Computed values

## Lu2HfO5 [C2/c]
PBEsol results
Hill-averaged shear modulus GH: 66.55 GPa
Hill Young's modulus EH: 176.2 GPa
Poisson's ratio (Voigt–Reuss–Hill average): 0.324
longitudinal sound speed in the polycrystalline material: 5.206 km/s
transverse sound velocity vt of the polycrystalline aggregate: 2.659 km/s

## In4GaAs5 [I-4]
PET-OMat-S (machine-learned potential) results
Hill-averaged shear modulus GH: 27.07 GPa
Hill Young's modulus EH: 68.85 GPa
elastic stiffness c11: 80.23 GPa
elastic stiffness c12: 31.84 GPa
elastic stiffness c13: 38.38 GPa
elastic stiffness c33: 74.99 GPa

## Na2ScSbTe4 [P2/m]
MACE-MPA-0 (machine-learned potential) results
Hill-averaged shear modulus GH: 16.37 GPa
Hill Young's modulus EH: 41.03 GPa
Poisson's ratio (Voigt–Reuss–Hill average): 0.253
longitudinal sound speed in the polycrystalline material: 3.190 km/s
transverse sound velocity vt of the polycrystalline aggregate: 1.835 km/s
Debye temperature from elastic constants: 193.4 K

## SrCaTi2F10 [C2]
PBEsol results
Hill-averaged shear modulus GH: 27.08 GPa
Hill Young's modulus EH: 72.03 GPa
maximum phonon frequency at Γ (simulation cell): 572.8 cm^-1
largest atomic spin magnetic moment: 0.730 μB
ΔE_mix vs. C2/c CaTiF5 and C2/c SrTiF5: 1.627 meV per atom
Poisson's ratio (Voigt–Reuss–Hill average): 0.330

## TbCuP2 [I-4m2]
PET-OMat-S (machine-learned potential) results
Hill-averaged shear modulus GH: 62.08 GPa
Hill Young's modulus EH: 154.1 GPa
elastic stiffness c11: 183.3 GPa
elastic stiffness c12: 72.18 GPa
elastic stiffness c13: 53.06 GPa
elastic stiffness c33: 173.1 GPa

## MgIn2S2Te2 [C2]
PBEsol results
Hill-averaged shear modulus GH: 13.92 GPa
Hill Young's modulus EH: 35.85 GPa
maximum phonon frequency at Γ (simulation cell): 315.4 cm^-1
Poisson's ratio (Voigt–Reuss–Hill average): 0.288
longitudinal sound speed in the polycrystalline material: 3.198 km/s
transverse sound velocity vt of the polycrystalline aggregate: 1.745 km/s

## WTi5C3N3 [P4mm]
PET-MAD-S 1.6 (machine-learned potential) results
Hill-averaged shear modulus GH: 158.3 GPa
Hill Young's modulus EH: 398.1 GPa
elastic stiffness c11: 489.2 GPa
elastic stiffness c12: 223.5 GPa
elastic stiffness c13: 124.2 GPa
elastic stiffness c33: 537.8 GPa

## CdHg3Sn4S4 [Cm]
PBEsol results
Hill-averaged shear modulus GH: 9.29 GPa
Hill Young's modulus EH: 25.20 GPa
maximum phonon frequency at Γ (simulation cell): 238.0 cm^-1
ΔE_mix vs. P21/m HgSnS and P21/m CdSnS: 1.105 meV per atom
Poisson's ratio (Voigt–Reuss–Hill average): 0.356
longitudinal sound speed in the polycrystalline material: 2.402 km/s

## YPt2Zn3 [Imm2]
MACE-MPA-0 (machine-learned potential) results
Hill-averaged shear modulus GH: 39.19 GPa
Hill Young's modulus EH: 105.9 GPa
Poisson's ratio (Voigt–Reuss–Hill average): 0.351
longitudinal sound speed in the polycrystalline material: 3.969 km/s
transverse sound velocity vt of the polycrystalline aggregate: 1.899 km/s
Debye temperature from elastic constants: 246.3 K

## Ag2AuZn3 [R-3m]
MACE-MPA-0 (machine-learned potential) results
Hill-averaged shear modulus GH: 31.15 GPa
Hill Young's modulus EH: 83.56 GPa
elastic stiffness c11: 121.2 GPa
elastic stiffness c12: 62.73 GPa
elastic stiffness c13: 68.28 GPa
elastic stiffness c33: 156.4 GPa

## CaMgGe [P63mc]
PBEsol results
Hill-averaged shear modulus GH: 36.90 GPa
Hill Young's modulus EH: 87.07 GPa
elastic stiffness c11: 105.8 GPa
elastic stiffness c12: 35.01 GPa
elastic stiffness c13: 21.68 GPa
elastic stiffness c33: 59.84 GPa

## FrK3Br4 [Cmmm]
PET-MAD-S 1.6 (machine-learned potential) results
Hill-averaged shear modulus GH: 7.32 GPa
Hill Young's modulus EH: 18.37 GPa
Poisson's ratio (Voigt–Reuss–Hill average): 0.255
longitudinal sound speed in the polycrystalline material: 2.567 km/s
transverse sound velocity vt of the polycrystalline aggregate: 1.472 km/s
Debye temperature from elastic constants: 141.7 K

## Sc3Pd2Zn3Si [P-62m]
PET-OMAD-S (machine-learned potential) results
Hill-averaged shear modulus GH: 35.28 GPa
Hill Young's modulus EH: 94.77 GPa
elastic stiffness c11: 165.1 GPa
elastic stiffness c12: 66.53 GPa
elastic stiffness c13: 93.57 GPa
elastic stiffness c33: 98.28 GPa

## SnGeSi4 [P3m1]
PET-OMAD-S (machine-learned potential) results
Hill-averaged shear modulus GH: 38.68 GPa
Hill Young's modulus EH: 98.48 GPa
elastic stiffness c11: 130.8 GPa
elastic stiffness c12: 44.72 GPa
elastic stiffness c13: 39.87 GPa
elastic stiffness c33: 141.0 GPa

## SrMg7O8 [P3m1]
rigid-ion Morse (force field) results
Hill-averaged shear modulus GH: 20.47 GPa
Hill Young's modulus EH: 57.61 GPa
elastic stiffness c11: 133.4 GPa
elastic stiffness c12: 100.7 GPa
elastic stiffness c13: 88.95 GPa
elastic stiffness c33: 113.2 GPa

## Ti2WCu [Fm-3m]
PET-OMat-S (machine-learned potential) results
Hill-averaged shear modulus GH: 53.65 GPa
Hill Young's modulus EH: 143.5 GPa
elastic stiffness c11: 205.0 GPa
elastic stiffness c12: 118.3 GPa
elastic stiffness c44: 61.89 GPa
Poisson's ratio (Voigt–Reuss–Hill average): 0.338

## MoIr2Al [P4/mmm]
PET-OMAD-S (machine-learned potential) results
Hill-averaged shear modulus GH: 153.1 GPa
Hill Young's modulus EH: 386.1 GPa
elastic stiffness c11: 507.2 GPa
elastic stiffness c12: 119.4 GPa
elastic stiffness c13: 197.9 GPa
elastic stiffness c33: 380.7 GPa

## alpha-magnesium sulfate, under an applied pressure of 7.5 GPa
LDA results
Hill-averaged shear modulus GH: 70.00 GPa
Hill Young's modulus EH: 175.8 GPa
Poisson's ratio (Voigt–Reuss–Hill average): 0.256
longitudinal sound speed in the polycrystalline material: 7.891 km/s
transverse sound velocity vt of the polycrystalline aggregate: 4.521 km/s

## Cs2ThCl4Br2 [C2/m]
SevenNet-0+D3(BJ) (machine-learned potential) results
Hill-averaged shear modulus GH: 4.20 GPa
Hill Young's modulus EH: 11.38 GPa
Poisson's ratio (Voigt–Reuss–Hill average): 0.355
longitudinal sound speed in the polycrystalline material: 2.108 km/s
transverse sound velocity vt of the polycrystalline aggregate: 1.000 km/s
Debye temperature from elastic constants: 102.3 K

## MnPt2Ni9 [P-3m1]
PET-OMat-S (machine-learned potential) results
Hill-averaged shear modulus GH: 88.05 GPa
Hill Young's modulus EH: 229.6 GPa
maximum phonon frequency at Γ (simulation cell): 272.1 cm^-1
ΔE_mix vs. Pm-3m MnNi3 and Pm-3m PtNi3: 3.172 meV per atom
Poisson's ratio (Voigt–Reuss–Hill average): 0.304
longitudinal sound speed in the polycrystalline material: 5.246 km/s

## VAlC2 [P3m1]
PET-OMat-S (machine-learned potential) results
Hill-averaged shear modulus GH: 70.66 GPa
Hill Young's modulus EH: 184.1 GPa
elastic stiffness c11: 290.4 GPa
elastic stiffness c12: 189.9 GPa
elastic stiffness c13: 72.83 GPa
elastic stiffness c33: 210.6 GPa

## SrBiAgSe3 [Cmcm]
PBEsol results
Hill-averaged shear modulus GH: 16.99 GPa
Hill Young's modulus EH: 45.67 GPa
Poisson's ratio (Voigt–Reuss–Hill average): 0.344
longitudinal sound speed in the polycrystalline material: 3.198 km/s
transverse sound velocity vt of the polycrystalline aggregate: 1.559 km/s

## AgCu2Ga [P-6m2]
PET-OMAD-S (machine-learned potential) results
Hill-averaged shear modulus GH: 45.05 GPa
Hill Young's modulus EH: 120.2 GPa
elastic stiffness c11: 170.2 GPa
elastic stiffness c12: 94.29 GPa
elastic stiffness c13: 88.29 GPa
elastic stiffness c33: 205.3 GPa

## MgZrCu4 [F-43m]
SevenNet-l3i5 (machine-learned potential) results
Hill-averaged shear modulus GH: 45.05 GPa
Hill Young's modulus EH: 120.2 GPa
elastic stiffness c11: 168.4 GPa
elastic stiffness c12: 97.28 GPa
elastic stiffness c44: 52.77 GPa
Poisson's ratio (Voigt–Reuss–Hill average): 0.334